Calculated properties

Within BLYP, Ti2CN (R3m, No. 160) is found to have an E_form of -1.0 eV atom⁻¹. ordered Na0.25Li1.75Se (P-43m, No. 215) was studied in r2SCAN, where its E_form equals -1.4 eV atom⁻¹.